Relaxed structures from a DFT study of the reaction SiH3CH3(g) → SiH2CH3* + H* (dissociative adsorption; SiH2CH3 goes to the Ge atom and H to the Sn atom) at the two atoms of one dimer (bare Ge and bare Sn) on otherwise H-covered Ge(001)-2×1

They can include metastable forms and reference structures, such as a clean host or a free molecule. Learned potentials proposed many of the starting structures, and made any amorphous part.

A slab (CGe111H52SiSn), relaxed in r2SCAN+rVV10 with the first 64 atoms held:
166
Lattice="16.001 0 0 0 16.001 0 0 0 27.5" pbc="T T F"
H 2 0.829 6
H 6 0.829 6
H 10.001 0.829 6
H 14.001 0.829 6
H 2 3.171 6
H 6 3.171 6
H 10.001 3.171 6
H 14.001 3.171 6
H 2 4.829 6
H 6 4.829 6
H 10.001 4.829 6
H 14.001 4.829 6
H 2 7.171 6
H 6 7.171 6
H 10.001 7.171 6
H 14.001 7.171 6
H 2 8.83 6
H 6 8.83 6
H 10.001 8.83 6
H 14.001 8.83 6
H 2 11.172 6
H 6 11.172 6
H 10.001 11.172 6
H 14.001 11.172 6
H 2 12.83 6
H 6 12.83 6
H 10.001 12.83 6
H 14.001 12.83 6
H 2 15.172 6
H 6 15.172 6
H 10.001 15.172 6
H 14.001 15.172 6
Ge 2 2 7
Ge 6 2 7
Ge 10.001 2 7
Ge 14.001 2 7
Ge 2 6 7
Ge 6 6 7
Ge 10.001 6 7
Ge 14.001 6 7
Ge 2 10.001 7
Ge 6 10.001 7
Ge 10.001 10.001 7
Ge 14.001 10.001 7
Ge 2 14.001 7
Ge 6 14.001 7
Ge 10.001 14.001 7
Ge 14.001 14.001 7
Ge 0 2 8.414
Ge 4 2 8.414
Ge 8.001 2 8.414
Ge 12.001 2 8.414
Ge 0 6 8.414
Ge 4 6 8.414
Ge 8.001 6 8.414
Ge 12.001 6 8.414
Ge 0 10.001 8.414
Ge 4 10.001 8.414
Ge 8.001 10.001 8.414
Ge 12.001 10.001 8.414
Ge 0 14.001 8.414
Ge 4 14.001 8.414
Ge 8.001 14.001 8.414
Ge 12.001 14.001 8.414
Ge 4.032 0 9.823
Ge 7.967 0 9.82
Ge 12.034 0 9.82
Ge 15.971 0 9.819
Ge 4.03 3.999 9.821
Ge 7.974 4.003 9.828
Ge 12.029 4 9.823
Ge 15.968 3.999 9.819
Ge 4.029 8.001 9.822
Ge 7.976 8.001 9.825
Ge 12.038 8.001 9.823
Ge 15.963 8.001 9.823
Ge 4.029 12.001 9.821
Ge 7.973 11.998 9.829
Ge 12.026 11.999 9.825
Ge 15.967 12.002 9.819
Ge 2 0.001 11.148
Ge 9.999 0 11.141
Ge 1.999 3.999 11.145
Ge 1.997 8 11.146
Ge 1.998 12.003 11.146
Ge 10.003 4.008 11.163
Ge 10.008 7.999 11.154
Ge 9.999 11.987 11.171
Ge 6.001 0.001 11.322
Ge 14.005 0.001 11.314
Ge 5.998 3.997 11.318
Ge 14.001 3.999 11.312
Ge 6.001 8 11.315
Ge 14.002 8 11.329
Ge 5.997 12.006 11.318
Ge 14 12.002 11.312
Ge 1.998 2.001 12.511
Ge 10.003 1.996 12.51
Ge 1.995 5.999 12.508
Ge 10.049 6.016 12.538
Ge 1.992 10.002 12.507
Ge 1.998 14.002 12.511
Ge 10.004 14.005 12.508
Ge 10.042 9.976 12.551
Ge 6.001 2.001 12.787
Ge 13.999 1.998 12.772
Ge 5.987 6.003 12.776
Ge 13.978 5.986 12.777
Ge 5.984 10 12.775
Ge 13.977 10.015 12.776
Ge 6.001 14.002 12.786
Ge 13.999 14.004 12.771
Ge 0.099 5.992 14.048
Ge 0.096 10.01 14.049
Ge 0.113 2.001 14.067
Ge 3.88 2.001 14.072
Ge 8.123 2 14.073
Ge 11.886 1.991 14.064
Ge 3.871 5.999 14.075
Ge 8.111 5.971 14.055
Ge 11.911 6.066 14.133
Ge 11.912 9.934 14.136
Ge 3.868 10.001 14.076
Ge 8.099 10.027 14.078
Ge 0.112 14.004 14.066
Ge 3.879 14.003 14.071
Ge 8.123 14.006 14.069
Ge 11.887 14.013 14.063
Ge 8.974 7.993 15.14
Ge 0.747 0.001 15.329
Ge 3.242 0.001 15.333
Ge 8.761 0.002 15.335
Ge 11.257 0.001 15.328
Ge 0.742 4.004 15.326
Ge 3.238 3.998 15.334
Ge 8.795 3.994 15.329
Ge 11.292 4.005 15.3
Ge 0.702 8.001 15.302
Ge 3.189 7.998 15.317
Ge 0.738 11.999 15.324
Ge 3.233 12.006 15.331
Ge 8.8 12.017 15.328
Ge 11.296 11.998 15.297
Sn 11.6 8 15.997
H 6.01 6.97 16.527
H 5.938 10.031 16.565
H 0.213 -0.001 16.772
H 3.778 0 16.775
H 8.223 -0.001 16.777
H 11.792 0 16.771
H 0.207 4.006 16.769
H 3.773 4.005 16.778
H 8.237 4.019 16.765
H 11.789 3.969 16.758
H 0.184 8 16.751
H 3.663 7.993 16.783
H 0.205 11.996 16.768
H 3.767 12.005 16.776
H 8.254 12.013 16.769
H 11.789 12.036 16.757
H 8.183 7.947 16.877
Si 6.747 7.87 17.439
C 6.092 9.6 17.556
H 5.133 9.608 18.078
H 6.788 10.237 18.103
H 6.949 7.227 18.76

A slab (CGe111H52SiSn), relaxed in r2SCAN+rVV10 with the first 64 atoms held:
166
Lattice="16.001 0 0 0 16.001 0 0 0 27.5" pbc="T T F"
H 2 0.829 6
H 6 0.829 6
H 10.001 0.829 6
H 14.001 0.829 6
H 2 3.171 6
H 6 3.171 6
H 10.001 3.171 6
H 14.001 3.171 6
H 2 4.829 6
H 6 4.829 6
H 10.001 4.829 6
H 14.001 4.829 6
H 2 7.171 6
H 6 7.171 6
H 10.001 7.171 6
H 14.001 7.171 6
H 2 8.83 6
H 6 8.83 6
H 10.001 8.83 6
H 14.001 8.83 6
H 2 11.172 6
H 6 11.172 6
H 10.001 11.172 6
H 14.001 11.172 6
H 2 12.83 6
H 6 12.83 6
H 10.001 12.83 6
H 14.001 12.83 6
H 2 15.172 6
H 6 15.172 6
H 10.001 15.172 6
H 14.001 15.172 6
Ge 2 2 7
Ge 6 2 7
Ge 10.001 2 7
Ge 14.001 2 7
Ge 2 6 7
Ge 6 6 7
Ge 10.001 6 7
Ge 14.001 6 7
Ge 2 10.001 7
Ge 6 10.001 7
Ge 10.001 10.001 7
Ge 14.001 10.001 7
Ge 2 14.001 7
Ge 6 14.001 7
Ge 10.001 14.001 7
Ge 14.001 14.001 7
Ge 0 2 8.414
Ge 4 2 8.414
Ge 8.001 2 8.414
Ge 12.001 2 8.414
Ge 0 6 8.414
Ge 4 6 8.414
Ge 8.001 6 8.414
Ge 12.001 6 8.414
Ge 0 10.001 8.414
Ge 4 10.001 8.414
Ge 8.001 10.001 8.414
Ge 12.001 10.001 8.414
Ge 0 14.001 8.414
Ge 4 14.001 8.414
Ge 8.001 14.001 8.414
Ge 12.001 14.001 8.414
Ge 4.031 0 9.822
Ge 7.968 0 9.82
Ge 12.036 0.001 9.818
Ge 15.971 0 9.819
Ge 4.027 3.999 9.819
Ge 7.974 4.003 9.826
Ge 12.027 4.002 9.826
Ge 15.964 3.999 9.819
Ge 4.028 8.001 9.822
Ge 7.977 8.001 9.825
Ge 12.037 8.001 9.826
Ge 15.962 8.001 9.824
Ge 4.028 12.001 9.82
Ge 7.975 11.998 9.828
Ge 12.03 11.999 9.825
Ge 15.967 12.001 9.821
Ge 2 -0.001 11.147
Ge 10.001 0.005 11.138
Ge 1.995 3.996 11.143
Ge 1.997 8 11.146
Ge 1.999 11.999 11.148
Ge 10 4.015 11.169
Ge 10.006 8.003 11.157
Ge 10.004 11.99 11.167
Ge 6 0.001 11.319
Ge 14.006 0.001 11.314
Ge 5.997 3.992 11.311
Ge 13.999 4.002 11.317
Ge 6.002 8.002 11.313
Ge 14.001 8 11.333
Ge 5.997 12.006 11.314
Ge 14.001 11.997 11.318
Ge 1.997 1.999 12.51
Ge 10.002 1.999 12.508
Ge 1.99 5.996 12.504
Ge 10.04 6.024 12.55
Ge 1.998 9.999 12.513
Ge 10.047 9.983 12.549
Ge 1.998 13.999 12.51
Ge 10.008 14.009 12.502
Ge 6 2 12.784
Ge 13.998 1.998 12.773
Ge 5.981 5.996 12.762
Ge 13.975 5.989 12.787
Ge 5.986 10.004 12.773
Ge 13.979 10.009 12.788
Ge 6 14.001 12.781
Ge 14.001 14.004 12.771
Ge 0.113 1.999 14.067
Ge 3.88 1.998 14.069
Ge 8.121 1.999 14.069
Ge 11.884 1.992 14.064
Ge 0.102 5.993 14.056
Ge 3.871 5.99 14.061
Ge 8.088 5.964 14.062
Ge 11.904 6.07 14.145
Ge 11.907 9.929 14.147
Ge 0.105 10.002 14.059
Ge 3.877 9.999 14.08
Ge 8.102 10.032 14.066
Ge 0.114 14.001 14.066
Ge 3.881 14.001 14.07
Ge 8.125 14.01 14.057
Ge 11.889 14.014 14.061
Ge 8.939 7.992 15.139
Ge 0.749 -0.001 15.328
Ge 3.244 -0.001 15.331
Ge 8.76 0 15.33
Ge 11.255 0.001 15.327
Ge 0.745 4.001 15.326
Ge 3.24 3.996 15.329
Ge 8.789 3.989 15.331
Ge 11.286 4.004 15.302
Ge 0.73 7.996 15.315
Ge 3.224 7.987 15.317
Ge 0.741 11.998 15.325
Ge 3.236 12.004 15.333
Ge 8.803 12.026 15.318
Ge 11.298 12.001 15.298
Sn 11.56 7.996 16.011
H 7.803 7.898 16.727
H 6.192 10.401 16.657
H 3.781 -0.001 16.773
H 11.789 0 16.77
H 0.212 4.001 16.77
H 3.78 4.006 16.77
H 8.232 4.006 16.767
H 11.78 3.964 16.761
H 0.207 7.994 16.763
H 3.737 7.953 16.77
H 0.211 11.999 16.77
H 3.767 12.008 16.778
H 8.251 12.043 16.756
H 11.783 12.044 16.76
H 0.215 15.999 16.771
H 8.218 15.994 16.771
C 6.167 9.934 17.644
H 5.245 9.358 17.728
Si 7.661 8.869 17.914
H 8.931 9.625 17.978
H 6.147 10.733 18.388
H 7.544 7.961 19.08

A slab (CGe111H52SiSn), relaxed in r2SCAN+rVV10 with the first 64 atoms held:
166
Lattice="16.001 0 0 0 16.001 0 0 0 27.5" pbc="T T F"
H 2 0.829 6
H 6 0.829 6
H 10.001 0.829 6
H 14.001 0.829 6
H 2 3.171 6
H 6 3.171 6
H 10.001 3.171 6
H 14.001 3.171 6
H 2 4.829 6
H 6 4.829 6
H 10.001 4.829 6
H 14.001 4.829 6
H 2 7.171 6
H 6 7.171 6
H 10.001 7.171 6
H 14.001 7.171 6
H 2 8.83 6
H 6 8.83 6
H 10.001 8.83 6
H 14.001 8.83 6
H 2 11.172 6
H 6 11.172 6
H 10.001 11.172 6
H 14.001 11.172 6
H 2 12.83 6
H 6 12.83 6
H 10.001 12.83 6
H 14.001 12.83 6
H 2 15.172 6
H 6 15.172 6
H 10.001 15.172 6
H 14.001 15.172 6
Ge 2 2 7
Ge 6 2 7
Ge 10.001 2 7
Ge 14.001 2 7
Ge 2 6 7
Ge 6 6 7
Ge 10.001 6 7
Ge 14.001 6 7
Ge 2 10.001 7
Ge 6 10.001 7
Ge 10.001 10.001 7
Ge 14.001 10.001 7
Ge 2 14.001 7
Ge 6 14.001 7
Ge 10.001 14.001 7
Ge 14.001 14.001 7
Ge 0 2 8.414
Ge 4 2 8.414
Ge 8.001 2 8.414
Ge 12.001 2 8.414
Ge 0 6 8.414
Ge 4 6 8.414
Ge 8.001 6 8.414
Ge 12.001 6 8.414
Ge 0 10.001 8.414
Ge 4 10.001 8.414
Ge 8.001 10.001 8.414
Ge 12.001 10.001 8.414
Ge 0 14.001 8.414
Ge 4 14.001 8.414
Ge 8.001 14.001 8.414
Ge 12.001 14.001 8.414
Ge 4.031 0 9.822
Ge 7.968 0 9.82
Ge 12.036 0.001 9.819
Ge 15.971 0 9.819
Ge 4.027 3.999 9.819
Ge 7.975 4.003 9.826
Ge 12.028 4.002 9.826
Ge 15.965 3.998 9.819
Ge 4.028 8.001 9.821
Ge 7.977 8.001 9.825
Ge 12.038 8.001 9.826
Ge 15.962 8.001 9.824
Ge 4.028 12.001 9.82
Ge 7.975 11.998 9.828
Ge 12.03 11.998 9.826
Ge 15.967 12.002 9.821
Ge 2 -0.001 11.149
Ge 10.002 0.004 11.138
Ge 1.996 3.996 11.143
Ge 1.996 8 11.146
Ge 1.998 12 11.147
Ge 10 4.014 11.169
Ge 10.007 8.003 11.157
Ge 10.003 11.99 11.168
Ge 6 0.001 11.319
Ge 14.006 0 11.315
Ge 5.997 3.992 11.311
Ge 14 4.001 11.317
Ge 6.002 8.001 11.311
Ge 14.002 8 11.333
Ge 5.997 12.008 11.313
Ge 14.002 11.998 11.318
Ge 1.998 1.999 12.511
Ge 10.003 1.998 12.509
Ge 1.99 5.996 12.503
Ge 10.043 6.024 12.549
Ge 1.995 10 12.51
Ge 1.999 13.999 12.511
Ge 10.008 14.009 12.503
Ge 10.046 9.983 12.552
Ge 6.001 1.999 12.784
Ge 13.999 1.998 12.774
Ge 5.981 5.996 12.761
Ge 13.978 5.989 12.786
Ge 5.985 10.003 12.767
Ge 13.98 10.01 12.789
Ge 6 14.002 12.781
Ge 14.002 14.003 12.773
Ge 0.114 2 14.067
Ge 3.881 1.998 14.07
Ge 8.122 1.999 14.069
Ge 11.885 1.992 14.065
Ge 0.104 5.994 14.056
Ge 3.872 5.99 14.059
Ge 8.09 5.963 14.061
Ge 11.907 6.068 14.143
Ge 11.909 9.929 14.149
Ge 0.106 10.003 14.06
Ge 3.877 9.999 14.072
Ge 8.097 10.033 14.067
Ge 0.115 14 14.069
Ge 3.882 14.001 14.071
Ge 8.124 14.01 14.058
Ge 11.888 14.013 14.063
Ge 8.943 7.993 15.138
Ge 0.749 0 15.329
Ge 3.245 -0.001 15.332
Ge 8.76 0 15.331
Ge 11.256 0.001 15.328
Ge 0.746 4.002 15.327
Ge 3.241 3.997 15.33
Ge 8.79 3.989 15.331
Ge 11.287 4.004 15.302
Ge 0.732 7.996 15.315
Ge 3.227 7.989 15.312
Ge 0.748 11.997 15.328
Ge 3.245 12.001 15.331
Ge 8.797 12.026 15.319
Ge 11.294 12 15.3
Sn 11.564 7.994 16.01
H 7.834 7.893 16.736
H 6.13 10.312 16.715
H 0.215 0.001 16.772
H 3.781 0.001 16.774
H 11.79 0.002 16.771
H 0.212 4.001 16.77
H 3.782 4.012 16.771
H 8.232 4.007 16.766
H 11.781 3.967 16.761
H 0.213 7.993 16.764
H 3.745 7.966 16.764
H 0.217 11.998 16.773
H 3.783 11.998 16.774
H 8.24 12.045 16.756
H 11.78 12.045 16.762
H 8.219 15.995 16.772
C 6.193 9.882 17.717
Si 7.74 8.881 17.915
H 5.304 9.275 17.886
H 8.976 9.69 17.88
H 6.19 10.706 18.433
H 7.734 7.991 19.101
